Simulation summary

Q: What does EAM (force field) give for the Ag-Pd compound AgPd₃ (Pm3̄m)?
A: The elastic-constant Debye temperature TD is 260.6 K.

Q: What does SevenNet-l3i5 (machine-learned potential) give for the (112̄0) face of 9R-ZnS (R3m) (3.7 Å thick film)?
A: The surface energy σ is 0.32 J/m2.

Task: estimate the DFT (r2SCAN) result for a sheet of WMoS2Se2 (Pm) (3 layers) (remark: doubtful).
Answer: ionization potential (IP) 5.93 eV

Q: What does PET-MAD-S 1.6 (machine-learned potential) give for Cs4Hg2TeS3 (Pm)?
A: The bulk modulus B is 14 GPa.

Task: estimate the DFT (PBE) result for a 2D form of 1T-HfS₂ (P3̄m1) (number of layers: 3).
Answer: electron affinity (EA) 5.19 eV

Task: estimate the DFT (PBEsol) result for a neutral Sb-on-Pd antisite (4-fold site) in LaPd2Sb2 (P4/nmm) (30-atom cell, from the pure elements).
Answer: defect formation energy 2.27 eV

Q: What does MACE-MPA-0+D3(BJ) (machine-learned potential) give for ordered InSe₀.₇₅S₀.₂₅ (Pm)?
A: The bulk modulus B is 30 GPa.

Task: estimate the PBEsol+D3 result for the neutral V_Al defect (site 2 of 4) in ordered Ga₀.₂Al₀.₈As₀.₈Sb₀.₂ (Cm) (simulation box of 30 atoms).
Answer: calculated HOMO-LUMO gap 0.000 eV

Q: What does MACE-MPA-0 (machine-learned potential) give for CuNiSeTe (R3m)?
A: The atomic volume is 18.1 A^3/atom.

Q: What does rSCAN give for the (112̄0) face of wurtzite CuCl (P6₃mc) (9.3 Å thick film) (remark: doubtful: it includes the strain energy of another functional's geometry)?
A: The surface energy σ is 0.08 J/m2.

Q: What does DFT (PBE) give for the (010) surface of NbW3 (Cmmm) (4.5 Å film) (remark: doubtful)?
A: The N(E) within ~0.2 eV of EF is 1.055 states/eV per atom.

Q: What does DFT (PBEsol) give for the Cd_In defect (site 3 of 3) in In₆AsSb₅ (P4̄m2) (1 in every 12 substituted)?
A: The calculated HOMO-LUMO gap is 0.000 eV.

Q: What does WC give for beta-brass (CuZn) (Pm3̄m)?
A: The N(E) within ~0.4 eV of EF is 0.244 states/eV per atom.

Task: estimate the RPBE result for In substituting for Cd in Mg2CdPAs (P3m1) (1 in 6).
Answer: calculated largest energy gap near the Fermi level 0.571 eV and calculated HOMO-LUMO gap 0.000 eV

Task: estimate the PBE+D3(BJ) result for Sb8SeS11 (Pm).
Answer: electron effective mass m* 0.48 m₀

Q: What does DFT (LDA) give for ordered MoS₀.₇₅Se₁.₂₅ (Pm) (remark: doubtful: it includes the strain energy of another functional's geometry)?
A: The formation enthalpy is -0.85 eV atom⁻¹.